formula & symmetry & case & functional & result \\
\hline
Ta$_3$Nb$_4$N$_7$ & C2/m & - & PBEsol & density of electronic states g(E) within roughly 0.4 eV on either side of the Fermi level 0.388 states/eV per atom \\
ordered In$_{0.5}$Ga$_{0.5}$P$_{0.5}$As$_{0.5}$ & I2$_1$2$_1$2$_1$ & -0.5% uniaxial deformation along [010] & PBEsol & effective mass of electrons 0.03 m₀ \\